Ba3Sr3Ag2Au (No. 189) by r2SCAN meta-GGA => mean Bader basin volume (Ba) 37.0 Å³, mean Bader basin volume (Sr) 27.5 Å³, mean Bader basin volume (Ag) 51.2 Å³, mean Bader basin volume (Au) 57.1 Å³
Ga2MoO6 (No. 136) by r2SCAN meta-GGA => mean Bader basin volume (Ga) 6.9 Å³, mean Bader basin volume (Mo) 8.3 Å³, mean Bader basin volume (O) 11.8 Å³
LaMg7Cu5 (No. 44) by r2SCAN meta-GGA => mean Bader basin volume (La) 25.7 Å³, mean Bader basin volume (Mg) 9.0 Å³, mean Bader basin volume (Cu) 29.2 Å³
Gd3Ag2Al7 (No. 166) by r2SCAN meta-GGA => mean Bader basin volume (Gd) 19.4 Å³, mean Bader basin volume (Ag) 24.5 Å³, mean Bader basin volume (Al) 18.3 Å³